[r2SCAN] Ir (#225), in shear on (111) along [11-2], other stresses relaxed: distance between the Ir-Ir neighbours that the load stretches most (at 0% shear strain) = 2.718 Å, distance between the Ir-Ir neighbours that the load stretches most (at 1.4% shear strain) = 2.735 Å, distance between the Ir-Ir neighbours that the load stretches most (at 3.5% shear strain) = 2.763 Å, distance between the Ir-Ir neighbours that the load stretches most (at 7% shear strain) = 2.812 Å, distance between the Ir-Ir neighbours that the load stretches most (at 10.5% shear strain) = 2.866 Å